DFT results

SrMgAlSn2 (I-4m2), Ga substituting for Sn, 1 in 10
functional: PET-MAD-S 1.6 (machine-learned potential)
substitution energy: -0.07 eV

Mg2ZnO3 (No. 123), bismuth atom occupying a zinc lattice site (BiZn), 1-in-8 replacement
functional: r2SCAN meta-GGA
substitution energy: 6.07 eV

SrHf3As4 (No. 194), scandium atom occupying a hafnium lattice site (ScHf) (site 2 of 2), 1-in-18 replacement
functional: DFT (PBEsol)
substitution energy: -0.82 eV

Mg2Ag2In (P4/mbm), Ga substituting for In, 1 in 6
functional: DFT-LDA
remark: doubtful: it includes the strain energy of another functional's geometry
substitution energy: 0.31 eV

Sc2Ir (No. 227), ruthenium atom occupying an iridium lattice site (RuIr), 1-in-8 replacement
functional: HSE06 hybrid DFT
substitution energy: 1.23 eV

MgScRhIn3 (No. 51), hafnium atom occupying a scandium lattice site (HfSc), 1-in-4 replacement
functional: DFT (PBEsol)
substitution energy: 1.12 eV

KEuSiS4 (No. 11), antimony atom occupying a silicon lattice site (SbSi), 1-in-4 replacement
functional: PET-OMat-S (machine-learned potential)
substitution energy: 1.76 eV

scheelite-type LuVO4, calcium atom occupying a lutetium lattice site (Ca_Lu), 1-in-4 replacement
functional: WC
remark: doubtful: it includes the strain energy of another functional's geometry
substitution energy: 3.43 eV